DFT results

1. La3NiAl3Si2 (P-62m): r²SCAN bulk modulus K 76 GPa
2. Cr5Rh6Pt (Immm): r²SCAN bulk modulus K 201 GPa
3. Ca2LaAg2Al7 (R-3m): r²SCAN bulk modulus K 74 GPa
4. Zr2PtAu3 (P4mm): r²SCAN bulk modulus K 172 GPa